Mn2GeS4 (Pnma)
functional: r2SCAN with the gap of HSE06, with independent particles
k (film, λ = 193 nm): 1.50
index of refraction of the film at 193 nm: 2.64

Gd2Ge2O7 (P1)
functional: r2SCAN with the gap of HSE06, with independent particles
k (film, λ = 193 nm): 0.23
index of refraction of the film at 193 nm: 2.36

BiHf (Cmcm)
functional: r2SCAN, with independent particles
k (film, λ = 193 nm): 2.71
index of refraction of the film at 193 nm: 1.42
absorber thickness for OD = 3 at λ = 193 nm: 40 nm

Pd5Fe (Cmmm)
functional: r2SCAN, with independent particles
k (film, λ = 193 nm): 1.63
index of refraction of the film at 193 nm: 0.93